Calculated properties

layered hexagonal phase of GaN containing lithium at 2.08% and zirconium at 4.17% of the cation sites, constrained to stay flat, relaxed lattice parameters and positions (zero stress), one Ga45Zr2LiN48 SQS, no configurational averaging by HSE06 on r²SCAN+rVV10 geometries (remark: this method missed its lab check) → calculated band gap (counting any defect levels) 2.62 eV
a free-standing (101) film of 6 cation layers cut from tetragonal (P42/nmc) HfO2, indexed on a 3.6 × 3.6 × 5.2 Å cell, bare, doped with 1 Si for Hf per 45 Å² cell, dopants in the outermost cation layer by r²SCAN+rVV10 (remark: not checked against measurements; the doped film is only metastable) → energy to dissolve Si, consuming low cristobalite and producing monoclinic HfO2 0.689 eV per Si, dopant-induced shift in the vacuum-level step ΔE_vac (dopant side minus far side) 0.13 eV
gaseous Ge2, name: digermanium by ωB97M-V//ωB97X-D3(BJ) (remark: the singlet is spin-contaminated, so the true gap is probably about twice this) → ΔE_elec(singlet − triplet) 0.18 eV
non-crystalline Ga-Zn oxide of metal composition Ga:Zn = 2:1, Zn atom (bonded to 4 O; 2.45 Å from the defect) at interstitial H (charge +1; as a hydroxyl; nearest metals Ga at 2.4 Å, Zn at 2.5 Å, Ga at 2.7 Å, Ga at 2.8 Å and Zn at 2.8 Å) by LAK on r²SCAN geometries (remark: such values missed their lab check; a learned potential made the glass) → ⁶⁷Zn quadrupolar coupling constant C_Q 19.6 MHz
decomposition of surface-bound SiFN(CH3)2 to surface-bound N(CH3)2 and SiF on silicon-terminated C54-TiSi2(111) by harmonic transition-state theory on RPBE//rev-vdW-DF2 → log10 of the forward rate coefficient in s⁻¹ at 200 °C 7.2, log10 of the forward rate coefficient in s⁻¹ at 300 °C 8.2, log10 of the forward rate coefficient in s⁻¹ at 400 °C 8.9
an O vacancy near the interface of HfO2/SiO2 on Si(110), 2.5 Å into the amorphous SiO2 from interface 1, the upper (110) face of Si against SiO2, at a site bonded to 2 Si by HSE06 hybrid DFT (remark: one site in one model; one charge is only metastable; not converged with the cell's size; this method missed its lab check; includes rebonding) → vertical (Franck–Condon) transition level from charge state +1 to 0, above E_V of Si 1.81 eV, E(q = 0, geometry of q = +1) − E(q = 0, relaxed geometry) 3.79 eV, offset ΔQ of the potential energy minima in the configuration coordinate diagram, +1/0 14.5 amu^½ Å
anatase TiO2 (I41/amd), nickel substituting for titanium, energetically preferred configuration in each charge state by r2SCAN meta-GGA (remark: not checked against measurements) → ΔV_rel (q = -2, E_F = E_V) 1.3 Å³, relaxation volume for q = -2, E_F at the CBM 2.4 Å³
a rearranged form of amorphous Al2O3 with F, after replacing 1.8 O per nm² by 2 F each, 1.11 nm² cell by r²SCAN+rVV10 (remark: a rebuilt layer, which a real surface needn't reach; one patch of a glass that a learned potential made) → mean Bader charge of lifted surface Al bonded to 2 F from the added atoms, before modification 2.58 e, mean Bader charge of lifted surface Al bonded to 2 F from the added atoms, after modification 2.60 e, d_avg of uncleaved aluminum–oxygen back bonds before the surface is modified (surface Al subsequently raised and coordinated by 2 added F) 1.755 angstrom, d_avg of uncleaved aluminum–oxygen back bonds once the surface is modified (lifted surface Al carrying 2 added F) 1.781 angstrom
amorphous In-Ga-Zn oxide (In:Ga:Zn = 3:1:2), In atom (bonded to 5 O; 2.65 Å from the defect) at an O vacancy (charge +2; the missing O was bonded to 3 In and 1 Zn; nearest metals Zn at 1.9 Å, In at 1.9 Å, In at 2.6 Å, In at 2.9 Å and In at 3.0 Å) by r2SCAN meta-GGA (remark: not checked against measurements; a learned potential made the glass; without the cell's charged background, about 0.2 eV higher per unit of positive charge; with the core hole its sign may differ) → initial-state chemical shift of the In 1s binding energy from its mean in the defect-free film 0.26 eV, initial-state ΔBE(In 1s) vs. the same atom without the defect 0.02 eV
H-terminated Si(110) (apart from the reaction site), band of the Si-H stretch of SiH bonded to three Si (2 modes per cell) at the reacting site before the step SiH3Cl(g) → SiH3* + Cl* (at two bonded surface atoms (bare Si and bare Si)), cell area 1.3 nm² by DFT (PBEsol) → ⟨d⟩ of the stretching bonds 1.509 angstrom
unfunctionalized Cu2O(111), ordered monolayer of the carboxylic acid C13H23F3O2 (R-COOH → RCOO* + H*, R = 12,12,12-trifluorododecyl, H* on a surface anion), 2-molecule cell, 2.15 molecules/nm² by BEEF-vdW on rev-vdW-DF2 geometries (remark: not checked against measurements; a non-stoichiometric surface may be more stable; protons moved, so the layer isn't quite the equation's product; includes a rearrangement of the surface) → average reaction energy per adsorbate (uncoated surface and gas as reference, negative = favourable) -2.02 eV
non-crystalline SrTiO3, reaction Sr-O + H2O → Sr-OH + H-O of one molecule with one Sr-O bond, one representative site: d(Sr–O) = 2.65 Å, attacked Sr neighbors 7 O, leaving O neighbors 1 Ti + 3 Sr, ∠Sr–O–X = 101°, 116°, 125° from this bond by r²SCAN+rVV10 (remark: this method missed its lab check on reaction energies; a learned potential made the glass; other bonds change too; the search is unsure in glasses with a metal) → E(product) − E(empty glass) − E(free molecule) -0.56 eV
a-In–Ga–Zn–O with cation ratio In:Ga:Zn = 3:2:1, O atom (of a hydroxyl; neighbours In at 2.07 Å (which has 5 O), In at 2.14 Å (6 O); H at 0.976 Å; 0.98 Å from the defect) at interstitial H (charge +1; as a hydroxyl; nearest metals In at 2.6 Å, Ga at 2.6 Å, In at 2.8 Å, In at 3.1 Å and In at 3.1 Å) by LAK on r²SCAN geometries (remark: such values missed their lab check; a learned potential made the glass; includes a lasting rearrangement of the glass; the sign means little, as η is near 1) → ¹⁷O quadrupole coupling constant (C_Q) -6.16 MHz, asymmetry parameter of the nuclear quadrupole interaction 0.88
displacement of H2O from neutral [ZnCl2(H2O)2] by Cl⁻ in water to give the [ZnCl3(H2O)]⁻ anion by LC-ωPBE-D3(BJ)/SMD//B3LYP-D4 with no outer waters (remark: the same calculation in ωB97M-V/SMD missed its lab check; the method's mean absolute error on like measurements is 8.8 log units) → log K for binding at 25 °C 8.9
Si-terminated tetragonal MoSi2(112) surface with one Si atom at 0.5 Å depth replaced by Ag by rev-vdW-DF2 (remark: this method missed its lab check on pure metals) → reaction energy ΔE for host + Ag(s) → Ag-substituted host + Si(s) 0.55 eV, ΔE_seg (this site minus the equivalent site at 4.4 Å depth) -2.37 eV
the gas-phase dissociative electron attachment e⁻ + nBu → C2H5⁻ + C2H4, parent molecule: butyl radical by r²SCAN-D4//ωB97X-D3(BJ) (remark: not checked against measurements) → E_th (thermochemical, 0 K) 1.42 eV